Computed values

According to r²SCAN, La2CoN2 [#139] has a principal EFG component V_zz at the La site of 15.9 ×10²¹ V/m², a η of the EFG at La of 0.09, a magnitude of C_Q(La) of 79.1 MHz, a highest NQR transition frequency for La of 16.9 MHz, a principal EFG component V_zz at the Co site of 2.00 ×10²¹ V/m² and a η of the EFG at Co of 0.22. At the r²SCAN+rVV10 level, SeS [#70] shows a formation energy relative to the convex hull of 134 meV atom⁻¹, a cohesive energy (E_coh) of 2.75 eV per atom and a density of 2.60 g cm⁻³. In the lab, SeS (phase not stated) shows a density of 3.056 g/cm³ (273 K).